| Formula | Symmetry | System | Functional | Remark | Result |
|---|---|---|---|---|---|
| mercury zinc sulfide HgZnS2 | - | thin (100)-oriented layer, approximately 10 Å thick, indexed in the ordered unit cell, with Se on the outermost S sites | r2SCAN-L | - | calculated band gap 1.46 eV |
| RuTlTeO6 | P312 | (11-20) surface, 5.3 Å film | DFT-r2SCAN | doubtful: it includes the strain energy of another functional's geometry | surface energy 0.57 J/m² |
| sodium cadmium tin sulfide Na2CdSnS4 | I-4 | (100) facet, t_film = 9.7 Å | DFT-HSE06 | - | calculated band gap 3.03 eV |
| Cd2Hg3Se2Te3 | Cm | neutral vacant Te site (VTe) (next to 4 Cd), 30-atom supercell, referenced to the pure elements | DFT (LDA) | doubtful: it includes the strain energy of another functional's geometry | formation energy 3.05 eV |
| Au-Zn compound AuZn5 | P2_1/m | - | DFT-r2SCAN | - | lattice constant a 3.918 Å; lattice constant b 7.996 Å; lattice constant c 5.738 Å; density 9.739 g/cm³; mean distance to the nearest neighbour 2.627 Å; β of the conventional cell 96.27 ° |
| HoCd2 | P6/mmm | - | DFT-PBEsol | - | lattice constant a 4.907 Å; density 9.139 g/cm³; mean distance to the nearest neighbour 2.990 Å; shortest distance between two atoms 2.833 Å |
| barium arsenide BaAs3 | P2_1/c | (110) facet, t_film = 9.9 Å | DFT-HSE06 | - | work function 3.53 eV |
| zinc aluminum sulfide ZnAl5S8 | I-4m2 | neutral vacant Al site (VAl) (4-fold site), 28-atom supercell, referenced to the pure elements | DFT-HSE06 | doubtful: it includes the strain energy of another functional's geometry | formation energy 0.33 eV |